Calculations on MgZnO2 (space group P-6m2) with r2SCAN yield an average volume per atom of 11.2 Å³ per atom.
Calculations on YCu2As2 (space group P-3m1) with optB88-vdW yield an average volume per atom of 19.2 Å³ per atom.
With PET-OMAD-S (machine-learned potential), we obtain for InB3Sb2As2 (space group Cm) (remark: without LO-TO splitting) a highest optical phonon frequency at Γ of 617 cm-1.
Calculations on HgP2 (space group P6_3/mmc) (at 8 GPa) with rVV10 yield a softest optical mode frequency at q = 0 (negative if unstable) of 24.08 cm-1.